Computed values

α-quartz SiO2 [P3221], interstitial O next to interstitial O, charge -1, spin 1/2, about C1 symmetry, nucleus: O with 2 Si at 1.60 to 1.61 Å, 2.63 Å from the atom with the most spin / HSE06 / net p spin on the atom (in its PAW sphere): 0.005 electrons